DFT results

With DFT-PBEsol, we obtain for Ga₃AlInAsSb₄ (Cm) a volume of 28.5 A^3/atom.

With PBE+D3(BJ), we obtain for a two-dimensional (2D) nanosheet of MoSTe (P-3m1) (4L) (remark: doubtful: the gap is so narrow that the bands may be crossed or inverted) a calculated smallest valence-to-conduction band gap at the same k-point of 1.315 eV.

With DFT-PBEsol, we obtain for the (100) face of Ga₄AlP₄As (Imm2) (slab thickness = 5.8 Å) an average nearest-neighbor distance ⟨d_NN⟩ of 2.353 Å, a film thickness measured between the outermost atomic centers of 4.473 Å and a shortest interatomic distance d_min of 2.325 Å.

Calculations on RhAsI (P3m1) with DFT (r2SCAN) yield a mean density of states in a window of roughly ±0.2 eV centred on E_F of 0.470 states/eV per atom and a Fermi-surface average of v_F of 5.127 10⁵ m/s.